First-principles data

wurtzite GaN [P63mc], interstitial Au, net spin 0 μB at charge +1 and 1 μB at charge 0, in a metastable form at charge +1
functional: r²SCAN
remark: such energies were too low in their lab check
vertical photoionization energy (electron release from charge 0): 0.86 eV
vertical emission energy if radiative (hole capture at charge 0): 1.50 eV

single H atom trapped in an O vacancy in low-density amorphous InGaZnO4 (5.24 g cm⁻³), charge -1, with H bonded to Zn at 1.59 Å, Zn at 1.65 Å, and 2.55 Å from the nearest O
functional: r²SCAN
remark: a learned potential made the glass; this method's wavenumbers just missed their lab check
highest harmonic wavenumber of H: 1756 cm-1
Bader charge of H: -0.42 e

amorphous WO3 with 4.1 OH per nm² (a model of tungsten's native oxide), reaction HfCp2Me2 → Hf(C5H5)2Me* + Me* (HfCp2Me2 = bis(cyclopentadienyl)dimethylhafnium), 1.46 nm² cell, gas at 10 Pa
functional: transition-state theory on rev-vdW-DF2//r2SCAN+rVV10
remark: this method missed its lab check on sticking probabilities; one patch of a glass that a learned potential made; with estimated vibrations
log10 of the rate constant of the reaction from the adsorbed state in s⁻¹ (250 °C): 6.1

polar Pca2₁ orthorhombic HfO2, (011) film at -2% biaxial strain, single domain, axis 1 the long one and 3 along the polarization as counted from fluorite
functional: r2SCAN+rVV10
remark: not checked against measurements
piezoelectric constant e33: -1.45 C/m²
piezoelectric constant e31: -0.99 C/m²
piezoelectric constant e32: -1.28 C/m²
piezoelectric constant e15: -0.03 C/m²
piezoelectric constant e24: 0.79 C/m²

adsorbate-free (10-10) surface of wurtzite-type ZnO, reaction Hf(NEtMe)4 → Hf(NEtMe)3* + NEtMe* (dissociative adsorption), 1.34 nm² cell
functional: rev-vdW-DF2//r2SCAN+rVV10
remark: not checked against measurements; charge probably enters the slab's conduction band, so it's sensitive to the k-mesh and method; other bonds change too
reaction energy (from the separated reactants to the product): -2.80 eV

gas-phase dissociative ionization e⁻ + LaCl3(NHMe2) → LaCl3 + HNMe2⁺ + 2 e⁻
functional: r2SCAN-D4//ωB97X-D3(BJ)
remark: not checked against measurements
thermochemical threshold energy at 0 K: 9.33 eV

quartz (silicon(IV) oxide) [P3221], C-on-O substitution neighboring a N-on-O substitution (C_O–N_O), charge 0, spin 1/2, about C1 symmetry, nucleus: O with 2 Si at 1.61 to 1.62 Å, 2.81 Å from the atom with the most spin
functional: HSE
net p spin on the atom (in its PAW sphere): 0.010 electrons

wurtzite InN [P63mc], vacancy on In's site, charge -3, no free-carrier scattering, 1e20 defects/cm³, 300 K, relaxation-time approximation
functional: HSE06 (partly with r2SCAN force constants) + T-matrix and Boltzmann transport
remark: the same calculation in r2SCAN missed its lab check on dopants that give free carriers; the defect's scattering is probably a little low; a lower structure may have been missed; this charge state may not be the stable one
phonon frequency (below which 50% of the heat is carried): 1.3 THz
phonon mean free path (below which 50% of the heat is carried): 460 nm

vacancy on an O site in a stack of m-ZrO2(010) with TiN(001) electrodes on both sides, 2.0 Å from the electrode's outer plane at interface 2, at a site bonded to 1 Ti + 2 Zr, 9.2×10¹³ per cm²
functional: LAK
remark: one site in one model; includes a wider rearrangement of the stack; not checked against measurements
formation energy at the electrode's Fermi level (against O2 molecules): 5.16 eV
scavenging energy to move this site's O into the electrode (negative if favourable) (on an inner site of the electrode's N in its middle plane, which is pushed towards the interface or into it): 6.80 eV
scavenging energy to move this site's O into the electrode (negative if favourable) (in a vacancy of N that the electrode already has): 0.69 eV
energy to move this site's O to the nearer interface (negative if favourable): -0.60 eV

hydrogen-terminated silicon (110) with one Si-H bond per top-layer atom, etch step F2(g) → F (on a further H) + F (on the site's own Si), with the surface's Si-Si (the named bond) and Si-H parted, which frees HF (the first reaction of F2 near the Si-Si back bond of (*Si)(*SiH)2SiF), 1.25 nm² cell
functional: r2SCAN+rVV10
remark: its k-points omit Γ, so the gap may be too wide
calculated gap of the thin slab with its surface states (before the step): 2.08 eV
calculated gap of the thin slab with its surface states (with the products adsorbed): 1.88 eV

Si(100)-(2×1), with one H on each dimer atom versus methylated amorphous SiO2 (a model of SiOCH), with 2.8 Si-CH3 and 1.4 OH per nm², initial uptake of bis(ethylcyclopentadienyl)ruthenium after the inhibitor butylphosphonic acid (100 Pa; a layer with a one-molecule gap in each cell wherever it stays, which leaves SiOCH with none), precursor at 10 Pa
functional: transition-state theory on optB88-vdW//r2SCAN+rVV10 (no better than guessing on published processes)
remark: r2SCAN+rVV10 missed its lab check on sticking probabilities; first steps on ideal surfaces, not a film's selectivity; one patch of a glass that a learned potential made; the limits are for a further step that takes 1 s or no time; the slab may have a lower form; this approach missed its lab check on selectivity; uptake on SiOCH may be too high
lower limit of log10 of the uptake rate on H-terminated Si over that on SiOCH (150 °C): -28.8
upper limit of log10 of the uptake rate on H-terminated Si over that on SiOCH (150 °C): -25.1

a-InGaZnO (In:Ga:Zn = 5:1:3), O atom (bonded to 3 In and 1 Zn; 3.63 Å from the defect) at an O vacancy (charge 0; the missing O was bonded to 2 In and 2 Zn; nearest metals Zn at 1.7 Å, Zn at 1.8 Å, In at 2.4 Å, In at 2.7 Å and Zn at 2.7 Å)
functional: LAK on r2SCAN geometries
remark: such values missed their lab check; a learned potential made the glass
quadrupole coupling C_Q of ¹⁷O: 1.36 MHz

gas-phase dissociative ionization e⁻ + AlMe2(SiCl3) → AlMe(SiCl3) + CH3⁺ + 2 e⁻
functional: ωB97M-V//ωB97X-D3(BJ)
remark: not checked against measurements
thermochemical threshold energy at 0 K: 13.29 eV

reaction TiCpCl2* → TiCl2* + (Cp)* on Si-terminated C49-TiSi2(021) (axes a < c < b)
functional: RPBE//rev-vdW-DF2
remark: the surface itself rearranges; a much lower path may exist; DFT didn't follow the whole path
activation barrier from the adsorbed reactant: 1.49 eV

Hf3AlN [Cmcm], r2SCAN structure, axes a < c < b
functional: HSE06 + Boltzmann transport with a constant mean free path
remark: the same calculation in r2SCAN missed its lab check; so anisotropic that a polycrystal's value can lie far from the mean
apparent carrier density from the size of the mean Hall coefficient at 295 K: 1.15 ×10²² cm⁻³
Hall mobility at 295 K per nm of mean free path: 3.46 cm²/(V s)

bare monoclinic ZrO2(-111), ordered monolayer of the phosphonic acid C18H39O3P (R-PO(OH)2 → RPO3H* + H*, R = octadecyl, H* on a surface anion), 4.51 molecules per nm², 2 per cell
functional: optB88-vdW on rev-vdW-DF2 geometries
remark: this kind of calculation missed its lab check; such changes were mostly too negative; a proton has passed between the heads, so the equation gives their average form
change in work function on coating (the step in the vacuum level, with no band bending): -1.04 eV

O vacancy with added H near the interface of HfO2/SiO2 on Si0.75Ge0.25(001) strained to Si, 0.1 Å into the amorphous SiO2 from interface 1, the upper (001) face of Si0.75Ge0.25 against SiO2
functional: HSE
remark: one site in one model
net spin moment (charge state +1): 0.00 μB
length of the H atom's shortest bond, to Si (charge state +1): 1.67 Å
intrinsic atomic orbital (IAO) charge of the H atom (charge state +1): -0.18 e

gas-phase dissociative ionization e⁻ + SH(NEtMe) → S(NEtMe) + H⁺ + 2 e⁻
functional: ωB97M-V//ωB97X-D3(BJ)
remark: not checked against measurements
thermochemical threshold energy at 0 K: 16.37 eV

Ru [P63/mmc], randomly placed Si atoms on Ru sites, 6.2 per 100 lattice sites
functional: r2SCAN on PBEsol geometries
rough share of the projected density of states at the Fermi level (on Ru): 100 %
rough share of the projected density of states at the Fermi level (on Si): 0.0 %

a-Al2O3 with an OH site density of 7.2 sites/nm², trimethylgallium adsorbed, 1.11 nm² cell, gas at 10 Pa
functional: transition-state theory on HSE06-D3(BJ)//r2SCAN+rVV10
remark: not checked against measurements; includes a surface proton's move; one patch of a glass that a learned potential made; the slab has a lower form
log10 of the equilibrium fractional coverage by the intact molecule, ignoring reactions (250 °C): -2.1

a-InGaZnO (In:Ga:Zn = 1:3:2), In atom (bonded to 5 O; 2.60 Å from the defect) at interstitial H (charge +1; as a hydroxyl; nearest metals Zn at 2.4 Å, Zn at 2.5 Å, In at 2.6 Å, Zn at 2.7 Å and Zn at 3.0 Å)
functional: r²SCAN
remark: not checked against measurements; a learned potential made the glass; without the cell's charged background, about 0.2 eV higher per unit of positive charge; with the core hole its sign may differ
initial-state In 1s binding-energy shift (relative to its element's mean in the defect-free film): 0.11 eV
initial-state In 1s binding-energy shift (relative to the same atom without the defect): 0.30 eV

bare W(110), reaction Mo(CO)6 → Mo(CO)5* + CO* at a full inhibitor layer of benzaldehyde (bound by benzaldehyde → C7H5O* + ½ H2; 2.0 per nm²), 1.48 nm² cell
functional: rev-vdW-DF2//r2SCAN+rVV10
remark: not checked against measurements; from a constrained structure, not a true saddle
transition-state energy (relative to the separated reactants): 0.32 eV
activation barrier (from the adsorbed state): 0.69 eV
shift of the transition-state energy by the inhibitor (inhibited less uninhibited surface, each at its best site): 5.16 eV

rutile germanium(IV) oxide [P42/mnm], Mg-on-Ge substitution (Mg_Ge)
functional: r²SCAN
distance from the Mg atom to its nearest neighbour, O (charge -1): 1.93 Å
displacement of the Mg atom from the lattice site (charge -1): 0.06 Å
distance from the Mg atom to its nearest neighbour, O (charge -2): 1.97 Å
displacement of the Mg atom from the lattice site (charge -2): 0.00 Å

bare Pt(111) versus amorphous SiO2 with 4.1 OH per nm², initial uptake of MoCl5 after the inhibitor acetylacetone (enol) (100 Pa; a layer with a one-molecule gap in each cell wherever it stays), precursor at 10 Pa
functional: transition-state theory on rev-vdW-DF2//r2SCAN+rVV10 (no better than guessing on published processes)
remark: this method missed its lab check on sticking probabilities; first steps on ideal surfaces, not a film's selectivity; one patch of a glass that a learned potential made; the limits are for a further step that takes 1 s or no time; the slab has a lower form; this approach missed its lab check on selectivity; uptake on Pt(111) may be too high; uptake on SiO2 may be too low
lower limit of log10 of the uptake rate on Pt(111) over that on SiO2 (400 °C): 1.1
lower limit of log10 of the uptake rate on Pt(111) over that on SiO2 (550 °C): -1.5
upper limit of log10 of the uptake rate on Pt(111) over that on SiO2 (400 °C): 2.5
upper limit of log10 of the uptake rate on Pt(111) over that on SiO2 (550 °C): 2.8

Ga2O3 with an amorphous structure, O atom (bonded to 3 Ga at 1.85 to 1.92 Å), defect-free, quenched sample 3
functional: LAK on r2SCAN geometries
remark: such values missed their lab check; a learned potential made the glass
quadrupole coupling C_Q of ¹⁷O: 4.29 MHz

anatase TiO2 with 4 Al for Ti and 4 Sb for Ti in 8 formula units, lowest arrangement found, stress-free, space group P2/c
functional: r2SCAN+rVV10
remark: not checked against measurements
mean bond length of Al: 1.906 Å
effective coordination number of Al: 5.9
mean bond length of Sb: 1.975 Å
effective coordination number of Sb: 5.9

fluorine incorporated in place of oxygen in an amorphous oxide of In, Ga and Zn in the atomic ratio 2:3:1, at an O site originally bonded to Ga at 1.91 Å, Zn at 1.95 Å, Zn at 1.98 Å, In at 2.20 Å
functional: DD-PBE0
remark: a learned potential made the glass; not checked against measurements; one site in one model; the ion has left its site, so it's more like an interstitial near a neutral vacancy; a lower form of another sort isn't counted
transition level below conduction band (+1/-1): 0.22 eV

Cl substituting for one Ir atom in the outermost plane of stepped Ir(211), Cl relaxes off the site
functional: BEEF-vdW on rescaled rev-vdW-DF2 geometries
remark: the same calculation in rev-vdW-DF2 missed its lab check on pure metals
substitution energy (Cl taken from gaseous HCl minus ½ H2, Ir returned to solid Ir): -0.80 eV
segregation energy (from the like site 4.6 Å deep, negative if this site is favored): -5.84 eV

ordered Hf0.5Zr0.5O2 [Pc], La-on-Zr substitution (La_Zr), polar orthorhombic phase, Hf and Zr in alternate (001) planes, charge +2, spin 3/2, about C1 symmetry, nucleus: O with 1 Hf at 2.09 Å, 1 O at 2.09 Å, 1 Zr at 2.14 Å and 1 La at 2.32 Å, 5.2 Å from the atom with the most spin
functional: HSE
remark: a lower, rearranged state exists; the ground state is unsure; the defect's images may have set the spin's place
isotropic ¹⁷O hyperfine coupling a: -19.7 MHz
axial ¹⁷O hyperfine coupling b (A∥ = a + 2b): -29.0 MHz
quadrupole coupling eQVzz/h of ¹⁷O: -9.07 MHz
field-gradient asymmetry η: 0.37
net spin on the atom (in its Voronoi cell): 0.532 electrons
net s spin on the atom (in its PAW sphere): 0.011 electrons

the aqueous cleavage of the Al-N bond of Al(OH)2(H2O)-NHAl(OH)2(H2O) (a cluster model of AlN) by two HF, 3 further explicit waters, etchant at 1 mol/L, its parts already together, a path on which the metal first binds the new group
functional: r2SCAN-D4/SMD//B3LYP-D4
remark: this method missed its lab check; includes the metal's uptake of water; the metal may hold too few waters; forms with a further bridge, which can be much lower, were left out
Gibbs energy of the reactant complex relative to the separated reactants (25 °C): -29.6 kJ/mol
Gibbs energy of the first transition state relative to the separated reactants (Al-F forms and H transfer, 25 °C): -6.1 kJ/mol
Gibbs energy of the first intermediate relative to the separated reactants (with the bond whole and a new group other than water on the metal, 25 °C): -62.4 kJ/mol
Gibbs energy of the second transition state relative to the separated reactants (Al-F forms, 25 °C): -27.9 kJ/mol
Gibbs energy of the second intermediate relative to the separated reactants (with the bond whole and a new group other than water on the metal, 25 °C): -101.3 kJ/mol
Gibbs energy of the product complex relative to the separated reactants (25 °C): -130.8 kJ/mol

tetragonal (P42/nmc) Hf0.5Zr0.5O2 co-doped with 6.25 at.% Ge and 6.25 at.% Ti (cation basis), stress-free, one quasi-random Hf14Zr14Ge2Ti2O64 cell
functional: HSE
remark: the same calculation in r2SCAN+rVV10 missed its lab check; the tetragonal cell is distorted, and is tetragonal only on average; the cell is held, and may deform if free; functionals disagree widely
mean static permittivity (at fixed strain): 22.6
lowest principal static permittivity (at fixed strain): 16.8
middle principal static permittivity (at fixed strain): 24.6
highest principal static permittivity (at fixed strain): 26.5

gas-phase reaction TaF4(NiPr2) → TaHF4 + iPrN=CMe2
functional: transition-state theory on r2SCAN-D4//PBE0-D3(BJ)
remark: not checked against measurements; the saddle lies below the separated products
log10 of the high-pressure rate constant in s⁻¹ (200 °C): -5.7
log10 of the high-pressure rate constant in s⁻¹ (300 °C): -2.4
log10 of the high-pressure rate constant in s⁻¹ (400 °C): -0.1